BEEF-vdW on rescaled rev-vdW-DF2 geometries gives Mg substituting for one Ni atom at a depth of 1.4 Å in Al-terminated NiAl(100) (remark: the same calculation in rev-vdW-DF2 missed its lab check on pure metals; the clean slab may be magnetic) an incorporation energy of Mg in place of Ni with respect to crystalline Mg and ferromagnetic crystalline Ni of 1.88 eV.

r²SCAN+rVV10 on rescaled rev-vdW-DF2 geometries predicts that one iridium atom incorporated substitutionally on the titanium sublattice 1.0 Å beneath the C49-TiSi2(021) surface terminated by silicon (axes a < c < b) (remark: the same calculation in rev-vdW-DF2 missed its lab check on pure metals; the real surface would probably be partly covered by its own adatoms) has a substitutional formation energy E_form (Ir supplied by solid iridium, Ti removed to solid titanium) of 0.46 eV and an E_seg (vs. equivalent site 4.5 Å deep, negative when this site is preferred) of -1.87 eV.